crystal	space group	system	method	result
orthorhombic Li2TeO4	Imma	-	r²SCAN+rVV10	bulk elastic modulus 79 GPa
VNCl	Pmmn	-	r²SCAN+rVV10	formation energy per atom -1.28 eV per atom
monoclinic SnNa2S3	C2/m	-	r2SCAN meta-GGA	magnetic moment per atom 0.00 μ_B/atom
SrLaCoO4	C2/m	double counting: following, kelvin: 600	PBEsol+DMFT at 600 K	relative DMFT spectral weight of the magnetic ions at the poorer gap edge (taken as 0 for no gap or a gap set by a wide band) 5 %
rhombohedral MoCdMg2O6	R3	-	r2SCAN meta-GGA	density 5.18 g cm⁻³; decomposition energy ΔEd (compound minus competing phases) 52 meV per atom; cohesive energy per atom 5.01 eV per atom
orthorhombic VLiRb2O4	Cmc2_1	-	r²SCAN+rVV10	G-modulus 10 GPa; Young's modulus of elasticity 27 GPa
trigonal Mg2NaPS	P3m1	-	G0W0 with the Wannier-Mott model (from r²SCAN)	lowest direct excitonic transition energy from G₀W₀ and the Bethe–Salpeter equation 2.72 eV
α-VAgO3	-	-	r²SCAN+U	computed bandgap energy 2.03 eV